Simulation summary

* Ir(CH₂CHCH₂)₃* → Ir(CH₂CHCH₂)₂(CH₂CHCH)* + H* on Ir(111) precovered with 3.1 CH₂CHCH₂/nm², in-plane cell area 1.61 nm²: optB88-vdW//rev-vdW-DF2 (remark: the same calculation in rev-vdW-DF2 missed its lab check on clean surfaces' barriers; the barrier may be far too high, as the path may not begin at the reactant's lowest pose) transition-state energy relative to the adsorbed reactant 0.62 eV